Crystal & Symmetry & Theory & Yttrium 4d density of states at the Fermi energy per eV per yttrium atom & Bismuth 6s density of states at the Fermi energy per eV per bismuth atom & Bismuth 6p density of states at the Fermi energy per eV per bismuth atom & Copper 3d density of states at the Fermi energy per eV per copper atom & Oxygen 2p density of states at the Fermi energy per eV per oxygen atom & Selenium 4p density of states at the Fermi energy per eV per selenium atom \\
\hline
YBi2Cu2O4Se2 & I4/mmm & r2SCAN meta-GGA & 0.007 & 0.021 & 0.032 & 0.41 & 0.017 & 0.60 \\